At the r2SCAN with HSE06's shift level, amorphous Sb56In13Te31 (remark: a learned potential made the glass) shows an index of refraction at 1550 nm of 5.768.
According to r2SCAN with HSE06's shift, Ge19Te44S37 glass (at.%) (remark: a learned potential made the glass) has an index of refraction at 1550 nm of 3.234.